DFT results

An N atom (bonded to 2 C and Ta, and to Ga of the surface) of intact adsorbed Ta(NMe2)5 on bare amorphous InGaZnO4 (coverage 0.86 per nm²) was studied in r²SCAN on r²SCAN+rVV10 geometries (remark: one small patch, and a learned potential made the glass; partly dissociated, with a bond stretched by over 18%; at best metastable, as a reacted form is lower; a bond of the surface opens), where its Bader charge on N in the ground state equals -1.24 e, its q_Bader(N) with the core hole (hole charge included) equals -1.18 e and its Bader electrons gained by the adsorbate upon core-hole creation (overestimates the charge transfer) equals 0.26.